vdW-DF3-opt2 run on YZn2Ga2(100) surface (I4/mmm), 10.1 Å thick film (remark: doubtful: it includes the strain energy of another functional's geometry) finished: specific surface energy = 1.21 J m-2
MACE-MPA-0 (machine-learned potential) run on ordered Rb2Al1.5In1.5 (Imm2) finished: ΔH_f = 0.02 eV per atom
DFT (r2SCAN) run on Fe2Ir (Cmcm) (remark: not the ground state) finished: electronic DOS in a window of about ±0.2 eV centered on the Fermi energy = 1.436 states/eV per atom, near-E_F spin polarization = -15.91 %, largest single-site spin moment (m_max) = 2.735 μB
DFT-LDA run on indium vanadate-V, silver on the indium site, site fraction 1/4 finished: calculated largest energy gap near the Fermi level = 1.037 eV, calculated energy gap between occupied and unoccupied states = 0.000 eV
hybrid DFT (HSE06) run on Ti4C2SbP(11-20) surface (P-6m2), 6.3 Å thick film (remark: doubtful: it includes the strain energy of another functional's geometry) finished: specific surface energy = 2.08 J m-2
HSEsol run on Ge7S2SeTe4 (Cm) finished: calculated largest energy gap near the Fermi level = 0.340 eV, calculated energy gap between occupied and unoccupied states = 0.340 eV
DFT (PBEsol) run on MgTl2SiTe4(100) surface (I-42m), 8.3 Å thick film finished: specific surface energy = 0.19 J m-2
vdW-DF3-opt2 run on lautite (CuAsS) (Pnma), (110)-oriented surface, 7.1 Å thick film finished: work function φ = 4.95 eV
r2SCAN+rVV10 run on ScVAu4 (P4/mmm), nickel on the gold site (next to 5 Au, 4 Sc and 1 V), site fraction 1/16 (remark: doubtful: it includes the strain energy of another functional's geometry) finished: ΔE_sub = 0.68 eV
DFT (r2SCAN) run on Ta4Pt (P-1) finished: atomic volume = 17.4 Å^3/atom
DFT (PBEsol) run on YPd2Si (P63/mmc) finished: electronic DOS in a window of about ±0.4 eV centered on the Fermi energy = 0.494 states/eV per atom
hybrid DFT (HSE06) run on vacancy-ordered double perovskite Rb2ZrCl6 (Fm-3m) finished: calculated direct band gap = 5.008 eV
r2SCAN+rVV10 run on hafnium trisulfide (P21/m), ruthenium on the sulfur site (site 2 of 3), 16.7% Ru substitution (remark: doubtful) finished: b-axis length = 3.642 Å
hybrid DFT (HSE06) run on Ag2CuAsO4 (P1), mercury on the silver site (8-fold site), site fraction 1/10 finished: ΔE_sub = 0.21 eV
optB88-vdW run on RbO8 (P4/mmm), neutral interstitial lithium, 36 atoms per supercell finished: electronic DOS in a window of about ±0.4 eV centered on the Fermi energy = 0.487 states/eV per atom
DFT (r2SCAN) run on HfTa3V4C8 (Pm), Mo substituting for V (site 2 of 4), 1 in 8 finished: cell length a = 5.357 Å, b-axis length = 3.083 Å, c-axis lattice parameter = 10.15 Å, average of the 6 shortest interatomic distances from the doping site = 2.179 Å, relative change in volume per atom = 0.871 %
hybrid DFT (HSE06) run on CaMnFeSi2(100) surface (I-4m2), 3.8 Å thick film (remark: doubtful) finished: electronic DOS in a window of about ±0.2 eV centered on the Fermi energy = 0.301 states/eV per atom, near-E_F spin polarization = 25.60 %
optB88-vdW run on Ta2WMoO11 (R3m), free-standing 2D crystal, 2 ML (remark: doubtful) finished: EA = 6.22 eV
r2SCAN+SOC run on thorium monoantimonide(110) surface (Pm-3m), 16.2 Å thick film (remark: doubtful: it includes the strain energy of another functional's geometry) finished: specific surface energy = 0.76 J m-2
vdW-DF-cx run on LaScCu4 (P6/mmm) finished: electronic DOS in a window of about ±0.4 eV centered on the Fermi energy = 0.698 states/eV per atom
hybrid DFT (HSE06) run on BaAuGa2 (Cmcm), (001) surface, 7.2 Å film (remark: doubtful: it includes the strain energy of another functional's geometry) finished: specific surface energy = 0.68 J m-2
BEEF-vdW run on Fe2Pt2Ni3(001) surface (I4/mmm), 12.4 Å thick film finished: electronic DOS in a window of about ±0.2 eV centered on the Fermi energy = 1.189 states/eV per atom, near-E_F spin polarization = -67.96 %, largest single-site spin moment (m_max) = 2.948 μB
DFT (PBEsol) run on Cu2O (Pn-3m), Mo substituting for Cu, 1 in 32 finished: ΔE_sub = 2.34 eV
DFT (r2SCAN) run on Mg3Cd4ZnO8 (Pmm2), F substituting for O (next to 5 Cd and 1 Zn), 6.25% F finished: cell length a = 3.178 Å, b-axis length = 6.388 Å, c-axis lattice parameter = 9.079 Å, average of the 6 shortest interatomic distances from the doping site = 2.362 Å, relative change in volume per atom = 1.642 %